First-principles data

- rhombohedral InGaAl3N5 (indium gallium aluminum nitride) (R3m, no. 160): PBEsol conduction-band effective mass 0.23 mₑ
- Cs4HFBr2 (P2/m): PBEsol conduction-band effective mass 0.63 mₑ
- CaS2 (Immm): r²SCAN conduction-band effective mass 0.34 mₑ
- tetragonal LiZn2ScSe4 (lithium zinc scandium selenide) (I-42m, no. 121): HISS conduction-band effective mass 0.31 mₑ
- Sc2GaAlN4 (P4/mmm): WC (remark: doubtful: the gap is so narrow that the bands may be inverted) conduction-band effective mass 0.29 mₑ
- LiAsCO (Cmcm): rVV10 conduction-band effective mass 0.88 mₑ
- trigonal SrAg2S2 (strontium silver sulfide) (P-3m1, no. 164): r²SCAN conduction-band effective mass 0.19 mₑ
- tetragonal RbZn2AlS4 (rubidium zinc aluminum sulfide) (I-42m, no. 121): PBEsol conduction-band effective mass 0.19 mₑ